DFT results

Formula & Symmetry & measured & Functional & Remark & Result \\
\hline
La$_{4}$ZrP$_{5}$ (lanthanum zirconium phosphide) & I4 & - & r²SCAN+rVV10 & - & minimum zirconium–phosphorus bond distance d$_{min}$ 2.74 Å; minimum lanthanum–phosphorus bond distance d$_{min}$ 2.92 Å \\
La$_{2}$Ru$_{2}$Ge (lanthanum ruthenium germanide) & C2/c & - & r²SCAN & metallic, and in good metals electrons carry most of the heat & B/G 4.43; P-wave velocity V$_{P}$ 3.83 km s⁻¹; transverse wave speed c$_{T}$ 1.60 km s⁻¹; Debye sound velocity v$_{D}$ 1.80 km s⁻¹; Θ$_{D}$ 192 K; minimum phonon thermal conductivity 0.50 W/m·K \\
hexagonal NiSe & P6$_{3}$/mmc & - & r²SCAN shifted to the HSE06 gap & - & calculated absorption onset energy minus bandgap 0.61 eV; direct absorption onset at α = 10 μm⁻¹ 1.84 eV; direct absorption coefficient at 589 nm 32 per μm; ideal solar cell efficiency for a 0.5 μm thick absorber with direct absorption only 16.0 % \\
K$_{2}$TcF$_{6}$ (potassium technetium fluoride) & P4$_{2}$/mnm & - & r²SCAN & - & N$_{V}$ (300 K) 2.4e+21 cm^-3; ΔE to next VB (same spin) 0.00 eV; splitting between the highest spin-up and highest spin-down valence states 2.70 eV \\
Ca-La-Cu compound CaLa$_{3}$Cu$_{2}$ & Pmc2$_{1}$ & - & r²SCAN & - & ΔE$_{f}$ -0.08 eV/atom \\
Zr-Pt-Ag compound Zr$_{8}$Pt$_{3}$Ag & P4/mmm & - & r²SCAN & metallic, and in good metals electrons carry most of the heat & B/G 2.47; P-wave velocity V$_{P}$ 4.62 km s⁻¹; transverse wave speed c$_{T}$ 2.37 km s⁻¹; Debye sound velocity v$_{D}$ 2.66 km s⁻¹; Θ$_{D}$ 290 K; minimum phonon thermal conductivity 0.70 W/m·K \\
6-MnP$_{4}$ & - & band gap 0.54 eV (triclinic 6-layer (6L), single crystal, 300 to 420 K, thermal gap, twice the resistivity activation energy, resistivity vs temperature) & HSE & - & calculated bandgap energy 1.63 eV \\
EuSi$_{2}$ (europium silicide) & P6/mmm & - & r²SCAN & - & largest spin magnetic moment in an atom-centered sphere 6.73 μB \\
(ClO$_{2}$)SbF$_{6}$ & P2/c & - & r²SCAN+rVV10 shifted to the HSE06 gap & - & RI at 589 nm (along b) 1.53; refractive index at 589 nm for light polarized at 7° to a 1.61; refractive index at 589 nm approximately along c* 1.72 \\
K$_{3}$Pu(PO$_{4}$)$_{2}$ & P2$_{1}$/m & - & r²SCAN & - & ΔE$_{f}$ -2.75 eV/atom \\
SrBiAuTe3 & P21/m & - & r²SCAN shifted to the HSE06 gap + spin-orbit coupling & - & index of refraction at 589 nm for light polarized 23° from the c-axis 3.74; RI at 589 nm (along b) 4.01; refractive index at 589 nm for light polarized at 12° to a 4.43 \\
BaAg$_{2}$MnS$_{4}$ (barium silver manganese sulfide) & I222 & - & HSE & - & calculated bandgap energy 0.00 eV \\